DFT results

the gas-phase DEA reaction RhCl2Br + e⁻ → RhCl2⁻ + Br was studied in ωB97M-V//ωB97X-D3(BJ) (remark: not checked against measurements; a ground state's spin is unsure), where its thermodynamic threshold (T = 0 K) equals -1.96 eV.